NaGa3 (space group Fm-3m) by MACE-MPA-0 (machine-learned potential) → ΔHf 0.0 eV per atom